Simulation summary

crystal & space group & system & method & remark & result \\
\hline
single adatom of Fe at a step of type A (square microfacet) on Pt(111) & - & - & r²SCAN+rVV10 & the slab's magnetism may be an artefact & step-foot site energy referenced to the terrace -1.097 eV \\
amorphous SiOₓ (x = 1.75) containing one interstitial Mo atom & - & charge 0, mean over cells & r²SCAN & the glass is a bond-switching model & total magnetisation at the starting point of the migration path 4 μ_B; nearest-neighbor distance of Mo in the initial state of migration 1.98 angstrom; deformation energy of the glass, initial site of the hop 5.41 eV \\
polar Pca2₁ phase of HfO$_{2}$ with 6.25 cat.% Nd and compensating vacancies on 1.56% of O sites & - & (111) film at -2% biaxial strain, one quasi-random Hf30Nd2O63 cell, uniform polarization reversal through the tetragonal structure & LDA & the same calculation in r2SCAN+rVV10 missed its lab check; real films switch at far lower fields & intrinsic switching field from the maximum slope of the energy path, forward 9.8 MV/cm; backward intrinsic coercive field (maximum-slope estimate from the switching path) 7.5 MV/cm \\
β-Ga$_{2}$O$_{3}$ & C2/m & substitutional Ge impurity at the Ga site next to a substitutional N impurity at the O site, in its lowest form at each charge & DD-r²SCAN & not checked against measurements & relaxation volume in charge state 0 1.0 Å^3; rate of change of formation energy with (001) in-plane biaxial tensile strain at charge 0 -28 meV/%; formation energy change per unit tensile strain under [100] uniaxial stress, defect charge 0 -26 meV/% \\
the aqueous cleavage of the Si-Si bond of SiHF2-SiH3 (a cluster model of silicon) by water (helped by H3PO4) & - & 3 further explicit waters, etchant at 1 mol/L, associative path & LC-ωPBE-D3(BJ)/SMD//B3LYP-D4 & this method missed its lab check & largest free energy barrier at 25 °C measured from the reactants or any preceding minimum 110.9 kJ/mol; decadic logarithm of the Eyring–Polanyi rate per bond in s⁻¹ at 25 °C with etchant at 1 mol dm⁻³ -6.6 \\
freestanding ZrO$_{2}$ membrane with (001) faces and 6 cation layers, derived from the antipolar orthorhombic Pbca polymorph & - & indexed on a 10.1 × 5.3 × 5.1 Å cell, bare, doped with 1 Si for Zr per 53 Å² cell, dopants in the second cation layer & one-shot HSE06 on r²SCAN+rVV10 orbitals and geometries & the same calculation in r2SCAN+rVV10 missed its lab check & segregation energy E$_{seg}$ with respect to the middle of the film (negative values favor segregation) -1.387 eV per Si \\
alpha-Al$_{2}$O$_{3}$ & R$\bar{3}$c & substitutional Bi impurity at the Al site, net spin 0 μB at charge 0 and 1 μB at charge -1 & DD-r²SCAN & such values missed their lab check & photon energy of vertical emission on electron capture at charge 0, if radiative 0.33 eV; vertical optical transition energy for electron ionization at q = -1 3.71 eV; vertical emission energy for radiative capture of a hole by the defect in charge state -1 6.44 eV; vertical hole photoionization energy of the defect in charge state 0 9.81 eV \\
the reaction SiH4* → SiH3* + H* on Mo(110) precovered with 6.2 I per nm² & - & 1.12 nm² cell & RPBE//rev-vdW-DF2 & an adsorbed state may be short-lived; the saddle is mainly another motion than the bond's breaking & reverse activation energy relative to the separately adsorbed products 1.19 eV \\
clean (110)-oriented InP surface & - & O atom (bonded to H and C, and to In of the surface) of intact adsorbed iPrOH, coverage 0.68 per nm² & r²SCAN+rVV10 & - & length of the O–H bond 0.98 angstrom; length of the O–C bond 1.46 angstrom; O(adsorbate)-In(surface) bond distance 2.31 angstrom; perpendicular height above the outermost heavy atom of the adsorbate-free substrate 1.0 angstrom \\
HfZrO4 & Pc & Pt on Hf's site, polar orthorhombic phase, Hf and Zr in alternate (001) planes, charge -1, spin 1/2, about C1 symmetry, nucleus: O with 1 Hf at 2.03 Å and 2 Zr at 2.03 to 2.13 Å, 2.81 Å from the atom with the most spin & HSE06 & - & ¹⁷O HFC principal value A$_{ii}$ (lowest in magnitude) -12.1 MHz; principal component of A(¹⁷O) with the second-largest magnitude -12.1 MHz; largest-magnitude principal value of the ¹⁷O hyperfine tensor -20.5 MHz; core contribution to the ¹⁷O Fermi contact term 1.87 MHz \\
amorphous 1:3:2 indium-gallium-zinc oxide & - & O atom (bonded to 1 In and 2 Ga at 1.87 to 2.18 Å), defect-free, quenched sample 8 & LAK on r²SCAN geometries & such values missed their lab check; a learned potential made the glass & oxygen-17 quadrupolar coupling C_Q 3.86 MHz \\
V_C near the interface of SiO$_{2}$ on the polar faces of 4H-SiC, model 3 & - & 5.8 Å into the 4H-SiC from interface 2, the C face, (000-1), of 4H-SiC against SiO2, at a site bonded to 4 Si & HSE06 & one site in one model & net spin magnetic moment in charge state -1 1 μ_B; minimum Si–Si distance across the vacancy (q = -1) 2.48 angstrom; highest Hirshfeld atomic spin density, on Si, q = -1 0.20 μ_B \\
In$_{2}$SeTe (GaSe structure) bilayer, layers ordered Te-In-In-Se then Se-In-In-Te going up, under AbbA BccB → AbbA CaaC sliding & - & sites lettered from the bottom, anions in capitals & HSE06-D3(BJ) on r²SCAN+rVV10 geometries & not checked against measurements & change in the electrostatic potential step (top vacuum minus bottom vacuum) -55.2 mV; switchable 2D polarization (half the absolute change in out-of-plane dipole moment per unit area) 0.244 pC/m \\
wurtzite GaN & P63mc & interstitial Ag, charge +2, spin 1/2, about Cs symmetry, nucleus: Ga with 4 N at 1.94 to 1.96 Å, 2.68 Å from the atom with the most spin & HSE06 & the isotropic part lacks core polarization & ⁶⁹Ga A-tensor eigenvalue of least magnitude -21.4 MHz; gallium-69 hyperfine parameter along the principal axis of second-strongest coupling -22.3 MHz; gallium-69 hyperfine parameter along the principal axis of strongest coupling -22.5 MHz \\
low-density amorphous SiO$_{2}$ network & - & reaction Si-O + HCl → Si-Cl + H-O of one molecule with one Si-O bond, at one 1.62 Å bond picked for a low transition state, with the attacked Si bonded to 4 O, and the leaving O to 2 Si at an angle of 129° to the bond & r²SCAN+rVV10 & this method missed its lab check on reaction energies; the glass is a bond-switching model; the attacked bond doesn't fully break & reaction free energy (25 °C, 1 bar of each gas) 1.03 eV; reaction free energy (400 °C, 1 bar of each gas) 1.60 eV; reaction free energy (900 °C, 1 bar of each gas) 2.33 eV \\
interstitial O in amorphous In-Ga-Zn-O with an In:Ga:Zn atomic ratio of 4:2:3 & - & at a site where it rests at charge 0 as a peroxide ion, with O bonded to Zn at 1.91 Å, In at 2.18 Å, and O bonded to In at 2.22 Å, In at 2.28 Å, In at 2.31 Å & DD-PBE0 & a learned potential made the glass; not checked against measurements, and a related check on crystals missed; a single hole may be bound too weakly; one site in one model; a lower form of another sort isn't counted & (0/−1) thermodynamic transition level below the conduction band edge 1.12 eV; (−1/−2) thermodynamic transition level below the conduction band edge 1.79 eV; (0/−1) thermodynamic transition level above the valence band edge 1.88 eV; (−1/−2) thermodynamic transition level above the valence band edge 1.21 eV \\
bare Nb(110) & - & ordered monolayer of the phosphonic acid C4H11O3P (R-PO(OH)2 → RPO3H* + ½ H2, R = butyl), 4.34 molecules per nm², 1 per cell & rev-vdW-DF2 & this kind of calculation missed its lab check & SAM thickness (uncoated surface's top atom to molecules' top atom, H atoms excluded) 7.2 angstrom \\
indium gallium oxide (amorphous, 1 In per 5 Ga) & - & O atom (bonded to 1 In and 2 Ga at 1.88 to 2.01 Å), defect-free, quenched sample 7 & LAK on r²SCAN geometries & such values missed their lab check; a learned potential made the glass & oxygen-17 quadrupolar coupling C_Q 4.69 MHz \\
the transition state of the gas-phase oxidative addition RhCl(CO) + PH3 → RhH(PH2)Cl(CO) & - & triplet path & ωB97X-D3(BJ) & - & modulus of the imaginary frequency ω‡ 181 cm^-1; sum of Hirshfeld charges on the atoms of the first reactant -0.10 e; α minus β electron population on the first reactant's atoms 1.29 \\
Si-I & - & substitutional As dopant next to a substitutional Se dopant, charge 0, spin 1/2, about C3v symmetry, nucleus: Si with 4 Si at 2.36 Å, 4.46 Å from the atom with the most spin, mean of 3 alike & DD-PBE0 on HSE06 geometries & probably depends on the cell's size; the isotropic part lacks core polarization & ²⁹Si isotropic hf coupling (A$_{xx}$ + A$_{yy}$ + A$_{zz}$)/3 -13.5 MHz; silicon-29 dipolar hyperfine coupling constant (A∥ − A$_{iso}$)/2 0.06 MHz \\
reaction Si2H6* → 2 SiH3* on Co/Si-terminated CoSi(100) precovered with 0.6 iPr-dad per nm² & - & 1.56 nm² cell, iPr-dad: 1,4-diisopropyl-1,4-diazabutadiene & RPBE//rev-vdW-DF2 & the clean surface's value is doubtful; the clean surface's cell may differ in width & transition-state destabilisation relative to the clean surface, both energies referenced to the gas (positive = less stable) 0.03 eV \\
O$_{3}$PbZr & Pbam & substitutional Bi impurity at the Zr site, with the pure elements as reservoirs & HSE06 & a hybrid suits this metal reservoir poorly; not checked against measurements & formation energy with the Fermi level at midgap 7.99 eV; most stable charge state with the Fermi level at midgap -1 e; E$_{form}$ at the VBM (q = +1) 7.07 eV; E$_{form}$ at the VBM (q = -1) 9.96 eV; E$_{form}$ at the VBM (q = -3) 16.85 eV \\
aqueous cleavage of the Si-Sb bond of SiF3-SbH2 (a cluster model of antimony-doped silicon) by F⁻ & - & 3 further explicit waters, etchant at 1 mol/L, associative path & ωB97M-V/C-PCM//B3LYP-D4 & this method missed its lab check; rough, as its top isn't a saddle & largest free energy barrier at 25 °C measured from the reactants or any preceding minimum 43.0 kJ/mol; decadic logarithm of the Eyring–Polanyi rate per bond in s⁻¹ at 25 °C with etchant at 1 mol dm⁻³ 5.3 \\
indium zinc oxide (amorphous, 1 In per 1 Zn) & - & In atom (bonded to 5 O; 2.70 Å from the defect) at an O vacancy (charge +2; the missing O was bonded to 2 In and 2 Zn; nearest metals In at 2.2 Å, Zn at 2.3 Å, Zn at 2.5 Å, In at 2.7 Å and Zn at 2.9 Å) & LAK on r²SCAN geometries & such values missed their lab check, which had only other elements; a learned potential made the glass; includes a lasting rearrangement of the glass & QCC C_Q for In-115 -154 MHz \\